Li on Ti's site in amorphous Ti35Al15N50, mean over sites by r²SCAN (remark: not checked against measurements; a learned potential made the glass; only 1 site gave a value; sites were chosen for an easy hop of the host's atom) -> E_m (hop into adjacent Ti vacancy) 0.33 eV